First-principles data

At the rev-vdW-DF2, Reuss's bound, as under hydrostatic pressure level, matlockite-type PbBrF shows a bulk modulus of 43 GPa. As measured, Fe4CeP12 (Im-3) has a bulk modulus of 162 GPa (filled skutterudite, high-pressure X-ray diffraction). At the optB88-vdW level, filled skutterudite Fe₄CeP₁₂ in Im3̄ shows a bulk modulus of 153 GPa.